{"compound": "bixbyite In2O3", "space_group": "Ia-3", "system": "zinc at the indium position complexed with hydrogen in an interstitial position, In site surrounded by 6 O atoms averaging 2.19 Å away, m_tot(q = +1) = 1 μB, m_tot(q = 0) = 0 μB, q = 0 not in its ground-state configuration", "method": "DD-r2SCAN", "mass-weighted displacement ΔQ between the charge states (+1/0) [amu^½ Å]": 3.35, "largest displacement of an atom between the charge states (+1/0) [Å]": 0.27}